Sc2Cd2C (space group R-3m); r²SCAN; NN Sc–C separation: 2.27 Å; nearest-neighbour Cd–Cd distance: 3.10 Å
tetragonal TiTaCo₂ (space group P4/mmm); r²SCAN; modulus of rigidity: 84.3 GPa; elastic modulus (E): 220 GPa; Poisson's coefficient ν: 0.31; crystallographic density D_x: 10.3 g/cm^3; bulk modulus B: 188 GPa; A_U: 0.02